Calculated properties

formula  system  theory  remark  indium-115 quadrupolar coupling C_Q [MHz]
amorphous In-Ga oxide (In:Ga = 1:1)  In atom (bonded to 5 O at 2.01 to 2.51 Å), defect-free, quenched sample 6  r2SCAN with semicore states  such values missed their lab check, which had only other elements; a learned potential made the glass  -274